DFT results

Within HSE06, tetragonal Pt$_2$RhSc in P4/mmm (uniaxially strained by +2% along [100], zero transverse strain) is found to have a softest optical mode frequency at q = 0 (negative if unstable) of 116.0 cm^-1.